Computed values

Q: What does DD-RSH-CAM give for Ga incorporated on the Zr sublattice in Pb2ZrTiO6 (lead zirconium titanium oxide) (R3m, rhombohedral)?
A: The dNN(Ga–O) at q = +1 is 1.84 Å, the off-centre displacement of the Ga atom at charge +1 is 0.42 Å, the dNN(Ga–O) at q = -1 is 1.90 Å and the off-centre displacement of the Ga atom at charge -1 is 0.09 Å.

Task: estimate the HSE06 result for Ga on Ta's site in ferroelectric LiTaO3 (R3c).
Answer: dNN(Ga–O) at q = +3 1.79 Å, off-centre displacement of the Ga atom at charge +3 1.50 Å, dNN(Ga–O) at q = -2 1.94 Å and off-centre displacement of the Ga atom at charge -2 0.01 Å

Task: estimate the HSE06 result for Ga incorporated on the Sr sublattice in cubic SrTiO3 (Pm-3m, cubic).
Answer: dNN(Ga–O) at q = +1 1.94 Å, off-centre displacement of the Ga atom at charge +1 1.08 Å, dNN(Ga–O) at q = -1 2.66 Å and off-centre displacement of the Ga atom at charge -1 0.14 Å

Task: estimate the r2SCAN result for Ga on Te's site in α-TeO2 (P41212).
Answer: dNN(Ga–O) at q = -1 1.82 Å, off-centre displacement of the Ga atom at charge -1 0.51 Å, dNN(Ga–O) at q = -3 1.80 Å and off-centre displacement of the Ga atom at charge -3 0.50 Å

Q: What does DD-RSH-CAM give for Ga incorporated on the Sn sublattice in rutile SnO2 (P42/mnm, tetragonal)?
A: The dNN(Ga–O) at q = +1 is 1.86 Å, the off-centre displacement of the Ga atom at charge +1 is 0.34 Å, the dNN(Ga–O) at q = 0 is 1.91 Å, the off-centre displacement of the Ga atom at charge 0 is 0.20 Å, the dNN(Ga–O) at q = -1 is 2.02 Å and the off-centre displacement of the Ga atom at charge -1 is 0.00 Å.

Q: What does HSE06 give for Ga on Hf's site in HfZrO4 (P21) (an ordered alloy) (remark: this charge state isn't settled)?
A: The dNN(Ga–O) at q = +1 is 1.86 Å, the off-centre displacement of the Ga atom at charge +1 is 0.39 Å, the dNN(Ga–O) at q = -1 is 1.95 Å, the off-centre displacement of the Ga atom at charge -1 is 0.21 Å, the dNN(Ga–O) at q = -3 is 2.14 Å and the off-centre displacement of the Ga atom at charge -3 is 0.16 Å.

Task: estimate the DD-RSH-CAM result for Ga incorporated on the Sc sublattice in cubic Sc2O3 (Wyckoff 8a site, 6-fold coordinated by O, mean neighbour distance 2.12 Å) (remark: this charge state isn't settled).
Answer: dNN(Ga–O) at q = +2 1.86 Å, off-centre displacement of the Ga atom at charge +2 0.31 Å, dNN(Ga–O) at q = +1 1.95 Å, off-centre displacement of the Ga atom at charge +1 0.12 Å, dNN(Ga–O) at q = 0 2.03 Å and off-centre displacement of the Ga atom at charge 0 0.00 Å

Q: What does r2SCAN give for Ga incorporated on the Zr sublattice in polar orthorhombic ZrO2?
A: The dNN(Ga–O) at q = +1 is 1.87 Å, the off-centre displacement of the Ga atom at charge +1 is 0.38 Å, the dNN(Ga–O) at q = -1 is 1.95 Å and the off-centre displacement of the Ga atom at charge -1 is 0.19 Å.

Task: estimate the HSE06 result for Ga incorporated on the Ce sublattice in ceria (CeO2) (Fm-3m, cubic).
Answer: dNN(Ga–O) at q = +3 1.90 Å, off-centre displacement of the Ga atom at charge +3 0.94 Å, dNN(Ga–O) at q = +2 1.91 Å, off-centre displacement of the Ga atom at charge +2 0.86 Å, dNN(Ga–O) at q = +1 1.94 Å and off-centre displacement of the Ga atom at charge +1 0.71 Å

Q: What does HSE06 give for Ga incorporated on the Y sublattice in rhombohedral YOF (R-3m, rhombohedral) (remark: this charge state isn't settled)?
A: The dNN(Ga–O) at q = -2 is 2.28 Å and the off-centre displacement of the Ga atom at charge -2 is 0.10 Å.

Q: What does HSE06 give for Ga incorporated on the Pb sublattice in tetragonal PbTiO3?
A: The dNN(Ga–O) at q = +1 is 1.87 Å, the off-centre displacement of the Ga atom at charge +1 is 1.18 Å, the dNN(Ga–O) at q = -1 is 2.37 Å and the off-centre displacement of the Ga atom at charge -1 is 0.15 Å.

Q: What does HSE06 give for Ga incorporated on the Cu sublattice in cuprite Cu2O?
A: The dNN(Ga–O) at q = +1 is 1.89 Å, the off-centre displacement of the Ga atom at charge +1 is 0.70 Å, the dNN(Ga–O) at q = 0 is 2.01 Å and the off-centre displacement of the Ga atom at charge 0 is 0.65 Å.

Q: What does HSE06 give for Ga incorporated on the Al sublattice in MgAl2O4 spinel (Fd-3m, cubic) (remark: this charge state isn't settled)?
A: The dNN(Ga–O) at q = 0 is 1.97 Å, the off-centre displacement of the Ga atom at charge 0 is 0.00 Å, the dNN(Ga–O) at q = -2 is 2.21 Å and the off-centre displacement of the Ga atom at charge -2 is 0.31 Å.

Q: What does HSE06 give for Ga incorporated on the Dy sublattice in cubic Dy2O3 (Wyckoff 8a site, 6-fold coordinated by O, mean neighbour distance 2.28 Å)?
A: The dNN(Ga–O) at q = +2 is 1.89 Å, the off-centre displacement of the Ga atom at charge +2 is 0.38 Å, the dNN(Ga–O) at q = 0 is 2.08 Å, the off-centre displacement of the Ga atom at charge 0 is 0.01 Å, the dNN(Ga–O) at q = -2 is 2.49 Å and the off-centre displacement of the Ga atom at charge -2 is 0.02 Å.

Task: estimate the DD-RSH-CAM result for Ga incorporated on the Si sublattice in zircon-type HfSiO4 (remark: this charge state isn't settled).
Answer: dNN(Ga–O) at q = +1 1.71 Å, off-centre displacement of the Ga atom at charge +1 0.53 Å, dNN(Ga–O) at q = 0 1.75 Å, off-centre displacement of the Ga atom at charge 0 0.22 Å, dNN(Ga–O) at q = -1 1.79 Å and off-centre displacement of the Ga atom at charge -1 0.00 Å

Q: What does DD-RSH-CAM give for Ga incorporated on the Be sublattice in wurtzite BeO?
A: The dNN(Ga–O) at q = +1 is 1.80 Å, the off-centre displacement of the Ga atom at charge +1 is 0.03 Å, the dNN(Ga–O) at q = -1 is 2.00 Å, the off-centre displacement of the Ga atom at charge -1 is 0.12 Å, the dNN(Ga–O) at q = -3 is 2.03 Å and the off-centre displacement of the Ga atom at charge -3 is 0.31 Å.

Q: What does DD-RSH-CAM give for Ga incorporated on the Al sublattice in YAG (Y3Al5O12) (24d site, 4-fold O coordination, mean distance 1.77 Å) (remark: this charge state isn't settled)?
A: The dNN(Ga–O) at q = -2 is 1.87 Å and the off-centre displacement of the Ga atom at charge -2 is 0.93 Å.